Within PET-OMat-S (machine-learned potential), Ti2Pt2GeSi (space group P-4m2, #115) (biaxial ε_∥ = +1.5%, (001) plane) is found to have an energy difference ΔE with respect to the unstrained lattice of 4.614 meV/atom and an average in-plane normal stress (+ tensile, − compressive) of 2.825 GPa. PdNi9Al2 (space group P4/mmm, #123) (biaxial ε_∥ = -2%, (001) plane) was studied in PET-OMat-S (machine-learned potential), where its energy difference ΔE with respect to the unstrained lattice equals 6.523 meV/atom and its average in-plane normal stress (+ tensile, − compressive) equals -4.808 GPa. ordered Hf0.25Zr0.75O2 (space group Pmm2, #25) (biaxial ε_∥ = +2%, (010) plane) was studied in PBEsol, where its energy difference ΔE with respect to the unstrained lattice equals 8.200 meV/atom and its average in-plane normal stress (+ tensile, − compressive) equals 5.515 GPa. Within rev-vdW-DF2, B2O3 (space group R-3c, #167) (biaxial ε_∥ = +2%, (0001) plane) is found to have an energy difference ΔE with respect to the unstrained lattice of 7.524 meV/atom and an average in-plane normal stress (+ tensile, − compressive) of 6.192 GPa. Within PET-OMat-S+D3(BJ) (machine-learned potential), Cs4MnAs2Cl12 (space group R-3m, #166) (+0.75% strain applied along the [1-100] axis) is found to have an energy difference ΔE with respect to the unstrained lattice of 0.134 meV/atom and a σ (uniaxial, tension positive) of 0.192 GPa. GeSi5 (space group I-4m2, #119) (biaxial ε_∥ = -1%, (110) plane) was studied in GFN1-xTB (tight binding), where its energy difference ΔE with respect to the unstrained lattice equals 1.823 meV/atom and its average in-plane normal stress (+ tensile, − compressive) equals -1.322 GPa. Within PBE+D3(BJ), InTaS2Se2 (space group Pm, #6) (biaxial ε_∥ = +0.5%, (100) plane) is found to have an energy difference ΔE with respect to the unstrained lattice of 0.295 meV/atom and an average in-plane normal stress (+ tensile, − compressive) of 0.463 GPa. Within SCAN, Li2InSb (space group P4/mmm, #123) (biaxial ε_∥ = +0.8%, (001) plane) (remark: doubtful: the k-mesh, or the interpolation on it, may be too coarse) is found to have an energy difference ΔE with respect to the unstrained lattice of 0.007 meV/atom and an average in-plane normal stress (+ tensile, − compressive) of 0.388 GPa.